At the r²SCAN level, La6OsO12 (R-3, rhombohedral) shows a density-of-states mass of conduction electrons of 7.4 m_e, a 300 K effective density of conduction-band states N_C of 5.1e+20 per cm³, a ΔE to next CB (same spin) of 3.19 eV, an energy separation to the opposite-spin conduction band minimum of 0.59 eV, a hole effective mass m_p* of 8.9 m_e and a hole DOS effective mass of 5.6 m_e.